Within r²SCAN, YC2 on 3C-SiC(110) is found to have an interface energy per unit area of 1.97 J m⁻². TaSi2/ZnSe(001) was studied in r²SCAN, where its interface energy per unit area equals 1.49 J m⁻². Within r²SCAN, TiGe2/AlP(001) is found to have an interface energy per unit area of 1.13 J m⁻². Within r²SCAN, WN/CdTe(001) is found to have an interface energy per unit area of 0.54 J m⁻².